Compound & System & Method & Remark & q$_{stable}$ at E$_{F}$ = E$_{VBM}$ of monoclinic HfO$_{2}$ [e] & Lowest-energy charge state with E$_{F}$ at the CBM of monoclinic HfO$_{2}$ [e] \\
\hline
O vacancy near the interface of monoclinic HfO$_{2}$ with its (001) face on amorphous SiO$_{2}$ & 0.2 Å into the monoclinic HfO2 from interface 1, at a site bonded to 2 Hf + 1 Si & HISS & one site in one model; shallow levels aren't counted; the defect moves or rebonds away from this site & 2 & -2 \\